Calculated properties

Formula  Case  Functional  Remark  Result
adsorbate-free cubic-phase TaN(100) with structural distortion  C atom (bonded to 3 H and C; one of 2 alike) of intact adsorbed acetone, coverage 0.65 per nm²  RPBE ΔSCF on r2SCAN+rVV10 geometries  not checked against measurements; the thin slab distorts; the surface is metastable, as it has a lower form; the slab is probably too thin, so it may be 0.4 eV off  core-level C 1s binding-energy shift (relative to C bonded to 3 H and C in gaseous acetone, after adding the adsorbate-free surface's work function) -3.13 eV
TiN(111), with a full layer of NH in the places of the next N  C atom (bonded to O, and to N of the surface) of intact adsorbed CO, coverage 1.08 per nm²  PBEsol ΔSCF on r2SCAN+rVV10 geometries  not checked against measurements; an idealized termination; a bond of the surface opens  ΔBE(C 1s) vs. C bonded to O in CO(g) (adsorbate-free surface work function Φ added) -6.07 eV
OH-terminated α-cristobalite SiO2(101) bearing 4.9 single Si–OH groups per square nanometer  C atom (in C5H14OSbSiTe; bonded to 2 H, O and C) of the adsorbed product of the step O-Sb(OEt)2* + Te(SiMe3)2 → O-Sb(OEt)(Te(SiMe3))* + SiMe3(OEt) (earlier: Sb(OEt)3 binds at O-H and loses OEt as EtOH), coverage 0.61 per nm²  PBEsol ΔSCF on r2SCAN+rVV10 geometries  not checked against measurements; the product may have lower forms; less sure, as electrons probably drifted into a level that the hole pulls down  core-level C 1s binding-energy shift (relative to C bonded to 2 H, O and C in gaseous Sb(OEt)3) 0.06 eV
bare monoclinic HfO2(001)  C atom (in C3H9Si; bonded to 3 H and Si; C-Si 1.86 Å; one of 2 alike) of reacted SiHMe3 (split into C3H9Si (on Hf and O) and H (on Hf)), coverage 0.95 per nm²  HSE06 ΔSCF on r2SCAN+rVV10 geometries  not checked against measurements; the surface is metastable, as it has a lower form; other products may be lower  core-level C 1s binding-energy shift (relative to C bonded to 3 H and Si in gaseous SiHMe3) -0.26 eV
bare Co(0001)  C atom (bonded to H and 2 C, and to Co of the surface; one of 3 alike) of intact adsorbed benzotriazole, coverage 1.19 per nm²  PBEsol ΔSCF on r2SCAN+rVV10 geometries  not checked against measurements  core-level C 1s binding-energy shift (relative to C bonded to H and 2 C in gaseous benzotriazole, a mean over 3 such atoms, after adding the adsorbate-free surface's work function) -0.87 eV
gaseous N,N'-dimethylacetamidine (HMe-amd)  C atom (bonded to 3 H and C), isolated molecule  CCSD(T) with a fixed core hole on r2SCAN+rVV10 geometries  -  carbon 1s core-electron binding energy shift (ΔCEBE) from C bonded to 4 H in gaseous CH4 0.13 eV
bare (010)-oriented β-Ga2O3 surface  C atom (bonded to O and Mo, and to O of the surface) of intact adsorbed Mo(CO)6, coverage 0.73 per nm²  r2SCAN ΔSCF on r2SCAN+rVV10 geometries  not checked against measurements; the surface is metastable, as it has a lower form; less sure, as electrons probably drifted into a level that the hole pulls down  C 1s CLS relative to the C bonded to O and Mo in gas-phase molybdenum hexacarbonyl 0.45 eV; final-state (screening) part of the C 1s shift (relative to C bonded to O and Mo in gaseous hexacarbonylmolybdenum) -1.44 eV
bare bixbyite In2O3(111)  C atom (bonded to O and 2 C) of intact adsorbed acetylacetone (enol), coverage 0.56 per nm²  r2SCAN ΔSCF on r2SCAN+rVV10 geometries  not checked against measurements; at best metastable, as a reacted form is lower  C 1s binding energy shift vs. gas-phase acetylacetone (reference C bonded to O and 2 C, bond lengths to non-H atoms 1.25, 1.43 and 1.50 Å) -1.80 eV; initial-state part of the C 1s shift (relative to C bonded to O and 2 C in gaseous Hacac, 1.25, 1.43 and 1.50 Å from its heavy neighbours) -0.38 eV; final-state (screening) part of the C 1s shift (relative to C bonded to O and 2 C in gaseous Hacac, 1.25, 1.43 and 1.50 Å from its heavy neighbours) -1.42 eV
Mo(110)-(2×1)-O (θ = 1/2, 3-fold hollow sites)  C atom (in C9H17N2Zr; bonded to 3 H and N; one of 4 alike) of reacted ZrCp(NMe2)3 (split into C9H17N2Zr (on Mo and O) and C2H6N (on Mo)), coverage 0.89 per nm²  PBEsol ΔSCF on r2SCAN+rVV10 geometries  not checked against measurements; other products may be lower  C 1s XPS chemical shift vs. C bonded to 3 H and N in gas-phase CpZr[N(CH3)2]3 (adsorbate-free surface work function added) -0.50 eV
SiO2 on the basal planes of 4H-SiC  C atom (bonded to 4 Si at 1.87 to 2.01 Å; 2.9 Å from the defect's centre; 1.5 Å into the 4H-SiC from the interface at the Si face (0001) of 4H-SiC) at a C vacancy (charge 0; 3.8 Å into the 4H-SiC from the interface at the Si face (0001) of 4H-SiC) in a stack  HSE06 ΔSCF  atoms' shifts narrowly missed their lab check; one small model of the interface  C 1s core-level shift (CLS) referenced to the average binding energy inside the 4H-SiC with the defect absent 0.38 eV
hydroxylated α-Al2O3(0001), with 5.1 terminal OH and 5.1 bridging OH per nm²  C atom (bonded to 3 H and O) of intact adsorbed MeOH, coverage 0.73 per nm²  r2SCAN ΔSCF on r2SCAN+rVV10 geometries  not checked against measurements; a bond of the surface opens  C 1s ΔBE vs. C bonded to 3 H and O in MeOH gas 0.53 eV; initial-state part of the C 1s shift (relative to C bonded to 3 H and O in gaseous MeOH) 1.70 eV; final-state (screening) part of the C 1s shift (relative to C bonded to 3 H and O in gaseous MeOH) -1.17 eV
bare β-Si3N4(0001)  C atom (bonded to 2 C and F) of intact adsorbed hexafluorobutadiene, coverage 0.67 per nm²  HSE06 ΔSCF on r2SCAN+rVV10 geometries  not checked against measurements; the surface is metastable, as it has a lower form; at best metastable, as a reacted form is lower; less sure, as electrons probably drifted into a level that the hole pulls down  core-level C 1s binding-energy shift relative to C bonded to 2 C and F in gaseous C4F6 -0.29 eV
pristine (101) facet of anatase TiO2  C atom (bonded to O and 2 C; one of 2 alike) of intact adsorbed acetylacetone (enol), coverage 0.86 per nm²  r2SCAN ΔSCF on r2SCAN+rVV10 geometries  not checked against measurements; less sure, as electrons probably drifted into a level that the hole pulls down  ΔBE of C 1s with respect to C bonded to O and 2 C in isolated acetylacetone (C-O 1.25 Å, C-C 1.43 to 1.50 Å) 0.30 eV; final-state (screening) part of the C 1s shift (relative to C bonded to O and 2 C in gaseous Hacac, C-O 1.25 Å, C-C 1.43 to 1.50 Å) -1.33 eV
Ru(0001) surface with a 1/4 ML p(2×2) oxygen adlayer in hcp hollow sites  C atom (in C14H17Ru; bonded to H, 2 C and Ru, and to Ru of the surface) of the adsorbed product of the step Ru(EtCp)2 → C14H17Ru* + H* (Ru(EtCp)2 dissociates at a C-H bond of an ethyl's CH3), coverage 0.99 per nm²  PBEsol ΔSCF on r2SCAN+rVV10 geometries  not checked against measurements; the product may have lower forms  core-level C 1s binding-energy shift (relative to C bonded to H, 2 C and Ru in gaseous Ru(EtCp)2, the lower in binding energy of 2 such, after adding the adsorbate-free surface's work function) -0.06 eV
clean Cu(111)  C atom (bonded to 2 H, C and P) of intact adsorbed BuPO3H2, coverage 0.67 per nm²  RPBE ΔSCF on r2SCAN+rVV10 geometries  not checked against measurements  core-level C 1s binding-energy shift (relative to C bonded to 2 H, C and P in gaseous BuPO3H2, after adding the adsorbate-free surface's work function) -1.03 eV
adsorbate-free (111) surface of CoSi2 with Si/Co/Si as its top three atomic layers  C atom (bonded to O and Co; one of 7 alike) of intact adsorbed Co2(CO)8, coverage 0.91 per nm²  RPBE ΔSCF on r2SCAN+rVV10 geometries  not checked against measurements; at best metastable, as a reacted form is lower  core-level C 1s binding-energy shift (relative to C bonded to O and Co in gaseous Co2(CO)8, a mean over 6 such atoms, after adding the adsorbate-free surface's work function) -1.88 eV